Computed values

ordered Mg₀.₅Cd₀.₅Cr₂Se₄ (space group F-43m, no. 216) / DFT-PBE (remark: doubtful: it includes the strain energy of another functional's geometry) / energy of mixing from CdCr2Se4 and MgCr2Se4 in the Fd-3m structure 0.181 meV/atom